We ran DFT-r2SCAN on the (0001) surface of Nb3C2S2 (P-3m1) and found that its E_vac − E_F is 6.17 eV.
We ran DFT-r2SCAN on the (101) surface of PrB2C2 (P4/mbm) and found that its E_vac − E_F is 2.38 eV.